{"formula": "SbGeSi6", "sg": "R3", "xc": "r2SCAN", "electronic density of states near the Fermi level (within about 0.2 eV) [states/eV per atom]": 0.318}